compound; space group; case; functional; result
Al7ScN8; Cm; Ta substitutional on Sc (Ta_Sc), alloy with an ordered atomic arrangement; DD-RSH-CAM; "distance from the Ta atom to its nearest neighbour, N (charge -1) 1.93 Å; displacement of the Ta atom from the lattice site (charge -1) 0.30 Å"
cubic BN; -; Ta substitutional on B (Ta_B); HSE06; "distance from the Ta atom to its nearest neighbour, N (charge +2) 1.84 Å; displacement of the Ta atom from the lattice site (charge +2) 0.03 Å; distance from the Ta atom to its nearest neighbour, N (charge +1) 1.87 Å; displacement of the Ta atom from the lattice site (charge +1) 0.03 Å; distance from the Ta atom to its nearest neighbour, N (charge 0) 1.90 Å; displacement of the Ta atom from the lattice site (charge 0) 0.02 Å"
GaN; -; Ta substitutional on Ga (Ta_Ga); DD-RSH-CAM; "distance from the Ta atom to its nearest neighbour, N (charge +2) 1.94 Å; displacement of the Ta atom from the lattice site (charge +2) 0.04 Å; distance from the Ta atom to its nearest neighbour, N (charge +1) 1.97 Å; displacement of the Ta atom from the lattice site (charge +1) 0.11 Å"
Al7BN8; Cm; Ta substitutional on B (Ta_B), alloy with an ordered atomic arrangement; HSE06; "distance from the Ta atom to its nearest neighbour, N (charge -1) 2.13 Å; displacement of the Ta atom from the lattice site (charge -1) 0.35 Å; distance from the Ta atom to its nearest neighbour, N (charge -2) 2.06 Å; displacement of the Ta atom from the lattice site (charge -2) 0.37 Å"
Al3YN4; Cm; Ta substitutional on Y (Ta_Y), alloy with an ordered atomic arrangement; HSE06; "distance from the Ta atom to its nearest neighbour, N (charge +2) 1.91 Å; displacement of the Ta atom from the lattice site (charge +2) 0.03 Å; distance from the Ta atom to its nearest neighbour, N (charge +1) 1.94 Å; displacement of the Ta atom from the lattice site (charge +1) 0.17 Å; distance from the Ta atom to its nearest neighbour, N (charge 0) 1.94 Å; displacement of the Ta atom from the lattice site (charge 0) 0.28 Å"
Al7GaN8; Cm; Ta at an interstitial site (Ta_i), alloy with an ordered atomic arrangement; DD-RSH-CAM; "distance from the Ta atom to its nearest neighbour, N (charge +5) 1.96 Å; distance from the Ta atom to its nearest neighbour, N (charge +3) 2.08 Å; distance from the Ta atom to its nearest neighbour, N (charge +2) 2.19 Å; distance from the Ta atom to its nearest neighbour, N (charge +1) 2.20 Å; distance from the Ta atom to its nearest neighbour, N (charge 0) 2.02 Å; distance from the Ta atom to its nearest neighbour, N (charge -1) 2.07 Å"